Calculations on the (111) surface of delta′-LiAl3 in Pm-3m (7.0 Å film) with PBE+D3(BJ) (remark: doubtful: it includes the strain energy of another functional's geometry) yield an E_surf of 1.11 J m⁻².

Calculations on a (100)-oriented surface of orthorhombic ordered Si1.5Ge0.5C in Imm2 (d_slab = 9.4 Å) with DFT-LDA (remark: doubtful: it includes the strain energy of another functional's geometry) yield an E_surf of 1.77 J m⁻².

Calculations on a (11-20)-oriented surface of hexagonal Zr3MoN4 in P-6m2 (d_slab = 4.7 Å) with r²SCAN (remark: doubtful: it includes the strain energy of another functional's geometry) yield an E_surf of 1.98 J m⁻².

Calculations on the (001) surface of bcc Fe in Im-3m (4.2 Å film) with GGA-PBE (remark: doubtful: it includes the strain energy of another functional's geometry) yield an E_surf of 2.76 J m⁻². Experimentally, Fe (Im-3m) has a mean surface energy of 2 J/m².

With MACE-MPA-0 (machine-learned potential), we obtain for the (010) surface of BaSr in Cmmm (13.4 Å film) an E_surf of 0.26 J m⁻².

With LAK, we obtain for a (110)-oriented surface of orthorhombic HfSiTe4 in Cmc21 (d_slab = 3.8 Å) (remark: doubtful: it includes the strain energy of another functional's geometry) an E_surf of 0.27 J m⁻².

With PET-OMat-S (machine-learned potential), we obtain for a (001)-oriented surface of MnP-type PtSi (d_slab = 9.0 Å) an E_surf of 1.37 J m⁻².

Calculations on a (11-20)-oriented surface of WC-type TaC (d_slab = 6.0 Å) with GGA-PBEsol yield an E_surf of 2.84 J m⁻². Experimentally, TaC (phase not stated) has a mean surface energy of 1.29 J/m² (1373 K).

With GGA-PBEsol, we obtain for the (100) surface of NbAs2 in C2/m (8.1 Å film) (remark: doubtful: it includes the strain energy of another functional's geometry) an E_surf of 1.63 J m⁻².

Calculations on a (010)-oriented surface of orthorhombic ordered Hf0.5Ti0.5N in Pmmn (d_slab = 4.4 Å) with GGA-PBE yield an E_surf of 1.38 J m⁻².

With GGA-PBEsol, we obtain for the (0001) surface of dhcp Al in P63/mmc (11.7 Å film) an E_surf of 0.97 J m⁻². Experiment gives Al (Fm-3m) a mean surface energy of 0.98 J/m² (crystal-vapor).

With PET-OMat-S (machine-learned potential), we obtain for the (11-20) surface of NiZnInSb in P3m1 (8.5 Å film) an E_surf of 0.71 J m⁻².

Calculations on a (100)-oriented surface of tetragonal BaAg2As2 in I4/mmm (d_slab = 4.5 Å) with GGA-PBE (remark: doubtful: it includes the strain energy of another functional's geometry) yield an E_surf of 0.74 J m⁻².

With DFT-LDA, we obtain for the (110) surface of CrFeCoZn in F-43m (8.2 Å film) (remark: doubtful: it includes the strain energy of another functional's geometry) an E_surf of 2.34 J m⁻².

With GGA-PBEsol, we obtain for a (100)-oriented surface of tetragonal CuBiOTe in P4/nmm (d_slab = 4.0 Å) an E_surf of 0.39 J m⁻².

With GGA-PBEsol, we obtain for a (100)-oriented surface of tetragonal CaGaN in P4/nmm (d_slab = 5.3 Å) an E_surf of 1.30 J m⁻².

Calculations on the (010) surface of PdNiSi2 in P21/m (10.2 Å film) with r²SCAN (remark: doubtful: it includes the strain energy of another functional's geometry) yield an E_surf of 1.69 J m⁻².

Calculations on the (110) surface of rock-salt ZrN in Fm-3m (9.7 Å film) with PET-OMat-S (machine-learned potential) yield an E_surf of 2.25 J m⁻².

With r²SCAN, we obtain for a (010)-oriented surface of orthorhombic HfTiN in Cmmm (d_slab = 3.7 Å) an E_surf of 2.71 J m⁻².

Calculations on a (10-10)-oriented surface of rhombohedral TlBiTe2 in R-3m (d_slab = 7.9 Å) with RPBE (remark: doubtful: it includes the strain energy of another functional's geometry) yield an E_surf of 0.21 J m⁻².

Calculations on the (010) surface of Pd3P in Pnma (7.4 Å film) with DFT-LDA (remark: doubtful: it includes the strain energy of another functional's geometry) yield an E_surf of 1.81 J m⁻².

With PW91, we obtain for a (110)-oriented surface of rock-salt TiN (d_slab = 9.0 Å) (remark: doubtful: it includes the strain energy of another functional's geometry) an E_surf of 2.60 J m⁻².

With GGA-PBEsol, we obtain for a (11-20)-oriented surface of CuPt-ordered InSb0.5As0.5 (d_slab = 6.7 Å) an E_surf of 0.49 J m⁻².

Calculations on a (11-20)-oriented surface of rhombohedral Y3In2N5 in R-3m (d_slab = 5.2 Å) with DFT-LDA (remark: doubtful: it includes the strain energy of another functional's geometry) yield an E_surf of 2.37 J m⁻².

With GGA-PBEsol, we obtain for a (100)-oriented surface of tetragonal Zr3Ga2 in P4/mbm (d_slab = 7.3 Å) an E_surf of 2.20 J m⁻².

Calculations on a (111)-oriented surface of cubic Mg3Lu in Pm-3m (d_slab = 10.4 Å) with DFT-LDA yield an E_surf of 0.95 J m⁻².

With PET-OMAD-S (machine-learned potential), we obtain for a (100)-oriented surface of body-centered tetragonal ZnO (d_slab = 8.4 Å) an E_surf of 0.65 J m⁻².

Calculations on the (010) surface of Fe3PtPdNi in Amm2 (7.4 Å film) with MACE-MPA-0 (machine-learned potential) yield an E_surf of 1.98 J m⁻².

Calculations on the (11-20) surface of Hf3N2 in R3m (6.4 Å film) with SevenNet-0 (machine-learned potential) yield an E_surf of 1.49 J m⁻².

With PET-OMat-S (machine-learned potential), we obtain for a (010)-oriented surface of monoclinic BiSb3SeTe5 in Cm (d_slab = 8.5 Å) an E_surf of 0.20 J m⁻².

With LAK, we obtain for a (110)-oriented surface of R-Nb2O5 in C2/m (d_slab = 7.3 Å) (remark: doubtful: it includes the strain energy of another functional's geometry) an E_surf of 0.68 J m⁻².

With PET-OMat-S (machine-learned potential), we obtain for a (100)-oriented surface of monoclinic ordered CoGe0.4Si0.6 in C2/m (d_slab = 6.0 Å) an E_surf of 0.54 J m⁻².